Calculated properties

ordered Cs₂SiAs₁.₅P₀.₅ [Cm] by PBEsol => effective mass of electrons 0.56 m₀
Cl6 Cs2 Si1 [Fm3̄m] by AM05 => effective mass of electrons 0.70 m₀
3R-tungsten disulphide, 2D form, 1 monolayer by LDA (VWN) => effective mass of electrons 0.31 m₀
Ga7As2P2Sb3 [P1] by PBEsol (remark: doubtful: the gap is so narrow that the bands may be inverted) => effective mass of electrons 0.02 m₀
ordered BiSbSe₀.₅Te₂.₅ [Pm], 2D form, 1 monolayer by PBE+D3(BJ) => effective mass of electrons 0.10 m₀
Al1 Cd1 In1 O4 [R3m] by PBEsol => effective mass of electrons 0.22 m₀
Sb2S3 [R-3m], sheet, 1 layer by optB88-vdW => effective mass of electrons 0.16 m₀
ordered K₀.₅Na₁.₅BaSnO₄ [P1] by PBEsol => effective mass of electrons 0.33 m₀